Formula, Method, Remark, Electron barrier [eV], Hole barrier [eV]
ZrC on a GaP(110) substrate, r2SCAN with HSE06 band edges, this method failed a lab check: a barrier's change between two contacts on one III–V crystal; this method failed a lab check: a barrier's change between two nitrides or other such compounds on Si or Ge, 1.23, 1.00
"Ag₂F(101̄0) on top of ZnF₂(110), fit 2", r2SCAN+rVV10 with HSE06 band edges, this method failed a lab check: a barrier's change between two metals on one substrate, 1.46, 4.69